Computed values

## La2MnPt6B (R-3m)
r2SCAN meta-GGA results
largest magnetic moment from the spin density integrated over an atomic sphere: 3.92 μ_B

## Zr10VBi5 (I422)
r2SCAN meta-GGA results
largest magnetic moment from the spin density integrated over an atomic sphere: 1.77 μ_B

## MgInCrS4 (Imma)
r2SCAN meta-GGA results
largest magnetic moment from the spin density integrated over an atomic sphere: 2.79 μ_B
ΔE (lowest non-altermagnetic order minus lowest altermagnetic order): -27 meV per magnetic atom

## Sc2CoGeSi (C2/m)
r2SCAN meta-GGA results
largest magnetic moment from the spin density integrated over an atomic sphere: 0.74 μ_B

## KLiU2S5 (I4/mcm)
r2SCAN meta-GGA results
largest magnetic moment from the spin density integrated over an atomic sphere: 1.86 μ_B
ΔE (lowest non-altermagnetic order minus lowest altermagnetic order): -7.3 meV per magnetic atom

## Tl2TcCl2F4 (C2/m)
r2SCAN meta-GGA results
largest magnetic moment from the spin density integrated over an atomic sphere: 1.69 μ_B

## Zn3MnSe4 (P-43m)
r2SCAN meta-GGA results
largest magnetic moment from the spin density integrated over an atomic sphere: 4.13 μ_B

## MnPd5Al2 (I4/mmm)
r2SCAN meta-GGA results
largest magnetic moment from the spin density integrated over an atomic sphere: 4.31 μ_B

## SrZnF5 (C2/c)
r2SCAN meta-GGA results
largest magnetic moment from the spin density integrated over an atomic sphere: 0.31 μ_B
ΔE (lowest non-altermagnetic order minus lowest altermagnetic order): -9.5 meV per magnetic atom

## MgMnHfS4 (Imma)
r2SCAN meta-GGA results
largest magnetic moment from the spin density integrated over an atomic sphere: 4.33 μ_B
ΔE (lowest non-altermagnetic order minus lowest altermagnetic order): -9.0 meV per magnetic atom

## K2Mn(SO4)2·2H2O (P-1)
r2SCAN+U results
largest magnetic moment from the spin density integrated over an atomic sphere: 4.29 μ_B

## V2O(BO3) (P2_1/c)
r2SCAN+U results
largest magnetic moment from the spin density integrated over an atomic sphere: 1.88 μ_B
ΔE (lowest non-altermagnetic order minus lowest altermagnetic order): -12 meV per magnetic atom